Calculated properties

rhombohedral AlIn$_{4}$N$_{5}$ (R3m, rhombohedral); PET-MAD-S 1.6 (machine-learned potential); shear modulus (Hill average): 60.26 GPa; Young's modulus (Hill average): 159.2 GPa; elastic constant C11: 243.1 GPa; elastic constant C12: 102.7 GPa; elastic constant C13: 86.41 GPa; elastic constant C33: 298.4 GPa
monoclinic NiPd$_{2}$PtSi$_{4}$ (Pm, monoclinic); SevenNet-0 (machine-learned potential); formation energy: -0.6 eV/atom
hexagonal AlNi$_{4}$Si (P$\bar{6}$m2, hexagonal); revTPSS (remark: doubtful: it includes the strain energy of another functional's geometry); formation energy: -0.5 eV/atom
tetragonal MgO$_{4}$Sn$_{3}$ (P4mm, tetragonal); PBE0@PBE; calculated band gap: 2.6 eV
In2GaAlO6 (Cm); MACE-MPA-0 (machine-learned potential); volume: 12 Å³/atom
tetragonal Ge$_{3}$Ru$_{2}$ (P$\bar{4}$c2, tetragonal); DFT-PBE (remark: doubtful: it includes the strain energy of another functional's geometry); formation energy: -0.3 eV/atom
ZnAl2ZrN4 (Pm), at 9 GPa; DFT-PBEsol; volume: 11 Å³/atom
MoTe$_{2}$, 2D sheet, uniaxial ΔL/L$_{0}$ = +2% along the in-plane direction orthogonal to a shortest lattice vector; DFT (LDA); work function: 4.8 eV
SSeSn, 2D sheet, strained -2% along both in-plane axes; DFT-PBEsol; calculated band gap: 0.8 eV
monoclinic MgMnS$_{2}$ (C2/m, monoclinic), shear strain of +1.5% between the [001] and [010] directions; PET-OMat-S (machine-learned potential) (remark: doubtful: it relaxed to a cell whose proportions differ from the given one's by over 8%); energy relative to the unstrained cell: 0.363 meV/atom; shear stress: 0.428 GPa
monoclinic Br$_{4}$Ti (C2/c, monoclinic); r2SCAN+D3(BJ); hole mass (harmonic mean over directions): 0.994 m_e
rocksalt ClLi (Fm$\bar{3}$m, cubic); DFT-PBE; bulk modulus: 32 GPa [experimental value: bulk modulus 29.65 GPa (rock salt, 295 K, isothermal, ultrasonic pulse)]
tetragonal Ba$_{2}$LaNbO$_{6}$ (P4/mmm, tetragonal); DFT-PBE; lattice constant a: 4.392 Å; lattice constant c: 8.794 Å; density: 5.896 g/cm³; mean distance to the nearest neighbour: 2.288 Å
CoSnN2 (P3m1); PET-OMat-S (machine-learned potential) (remark: without LO-TO splitting); highest zone-center phonon: 493 cm-1
alpha-Ti, under biaxial strain of +2.4% in the (0001) plane; DFT-PBE (remark: without LO-TO splitting); highest zone-center phonon: 201 cm-1
BiSb$_{3}$Te$_{6}$, 2D sheet; RPBE+D3 (remark: doubtful); hole mass (harmonic mean over directions): 0.514 m_e